Calculated properties

threefold-coordinated oxygen vacancy adjacent to Sn in polar HfO2 at Δμ(O) = −2 eV by VASP (HSE06 single points, Freysoldt) (remark: Fermi level 2 eV below the conduction edge) => energy of formation 2.64 eV